optB86b-vdW on r²SCAN geometries run on Al₃Ru₂ [I4/mmm], Ir diffusing by the vacancy mechanism, substituting for Al, as a complex with a vacant Al site (remark: the same calculation in r2SCAN missed its lab check; an upper bound) finished: extrinsic diffusion activation energy (fixed vacancy concentration) = 0.56 eV
HSE06 on r²SCAN geometries run on atomic Ir incorporated interstitially in silicon-rich a-SiN:H ([H] = 13 at.%), energetically preferred site of each cell, arithmetic mean over cells (remark: not checked against measurements; the glass is a bond-switching model; a charge between them is left out, as it didn't stay on the guest) finished: (+3/+1) level relative to the valence band maximum = 0.24 eV
RPBE on r²SCAN geometries run on Ti_Ru substitutional defect in amorphous Ru₇₂B₂₈, averaged over sites (remark: not checked against measurements; a learned potential made the glass) finished: substitutional defect formation energy (bulk Ti and bulk Ru reservoirs) = -1.62 eV
LAK on r²SCAN geometries run on InGaZnO4 (R3m) with Nb on 4% of the Ga sites (4.9×10²⁰ cm⁻³), crystal with Ga and Zn in separate layers, periodic array of neutral dopants, at the undoped r2SCAN lattice, site symmetry m, no spin-orbit coupling (remark: not checked against measurements) finished: mean energy of the second-lowest Nb d level in the conduction band above the valence band edge = 4.06 eV, bottom of the second-lowest Nb d level in the conduction band above the valence band edge = 3.96 eV, top of the next-to-lowest Nb d band inside the conduction band, referenced to the VBM = 4.12 eV, second-lowest CB Nb d level occupation = 0.0 %, Nb projection of the second-lowest Nb d-like band in the CB = 55 %
optB88-vdW//rev-vdW-DF2 run on the reaction H2* → 2 H* on Al-terminated θ-CuAl2(001) precovered with 7.5 I per nm², 1.46 nm² cell (remark: not checked against measurements; the surface itself rearranges; may include a further rebuilding of the surface) finished: ΔrE for separately adsorbed species = 0.31 eV
HSE06 run on AlN, Ge atom occupying an Al lattice site complexed with the Al vacancy, charge +1, spin 3/2, about Cs symmetry, nucleus: Al with 4 N at 1.87 to 1.89 Å, 1.88 Å from the atom with the most spin, mean of 2 alike (remark: the sign means little, as η is near 1) finished: aluminum-27 nuclear quadrupole coupling eQV_zz/h = -2.89 MHz, asymmetry parameter of the electric-field-gradient (EFG) tensor = 0.93
LDA run on polar orthorhombic (Pca21) HfO2 with N on 3.12% of the anion sites and compensating vacancies on 1.56% of the O sites, (001) film at -2% biaxial strain, Hf32O61N2 cell (remark: not checked against measurements) finished: mean static dielectric constant at fixed strain = 19.8, film k value (static, out-of-plane, fixed strain) = 20.8, tr(ε∞)/3 = 5.26, clamped static relative permittivity along a (long axis) = 17.8, κ along b (static, fixed strain) = 20.8, clamped static relative permittivity along the polar axis c = 20.8
RPBE at r²SCAN's lattice run on 4H-SiC, B atom occupying a Si lattice site complexed with an interstitial O atom, 4H polytype, charge 0, C1 but nearly Cs symmetry, local vibrational mode: the 2nd highest of 3 finished: harmonic frequency ω = 1043 1/cm
LAK on r²SCAN geometries run on a-InGaZnO (In:Ga:Zn = 10:1:1), In atom (bonded to 5 O; 3.21 Å from the defect) at an O vacancy holding one H (charge +1; as H on metal; the missing O was bonded to 2 In and 1 Ga; nearest metals In at 1.8 Å, In at 2.2 Å, Ga at 2.8 Å, In at 3.2 Å and In at 3.6 Å) (remark: such values missed their lab check, which had only other elements; a learned potential made the glass) finished: QCC C_Q for In-115 = -222 MHz
r2SCAN run on alpha-Al2O3 [R-3c], C on Al's site next to C on O's site, charge 0, C1 symmetry, local vibrational mode: the 2nd highest of 3 (remark: its lab check passed, but had no case like this) finished: Δω_harm (¹²C→¹³C at both defect C atoms) = -28.2 1/cm, change in harmonic vibrational frequency on ¹⁸O labelling of one ¹⁶O lying 1.37 Å from the C of the defect = -9.1 1/cm
G0W0@ωB97X-D3(BJ)//ωB97X-D3(BJ) run on gaseous CF3OCH3, name: methyl trifluoromethyl ether (remark: not checked against measurements) finished: binding energy of occupied level 9, counted from the highest, with levels of like energy grouped = 20.1 eV, binding energy of occupied level 10, counted from the highest, with levels of like energy grouped = 20.8 eV, binding energy of occupied level 11, counted from the highest, with levels of like energy grouped = 22.9 eV, binding energy of occupied level 12, counted from the highest, with levels of like energy grouped = 25.1 eV, binding energy of occupied level 13, counted from the highest, with levels of like energy grouped = 33.9 eV, binding energy of occupied level 14, counted from the highest, with levels of like energy grouped = 38.5 eV
PBEsol run on InGaZnO₄ (amorphous, surface OH: 6.9 nm⁻²), band of the bend of OH bonded to two Zn (mixed with the bend of OH bonded to Ga; the higher in wavenumber of 2 such; one mode per cell) at the reacting site before the step O-H* + O-SiH3* → (O)2SiH2* + H2 (earlier: SiH3(NiPr2) binds at O-H and loses NiPr2 as HNiPr2), computational cell 1.2 nm² in area (remark: such values missed their lab check in r2SCAN+rVV10; one small patch, and a learned potential made the glass) finished: harmonic frequency ω = 898 1/cm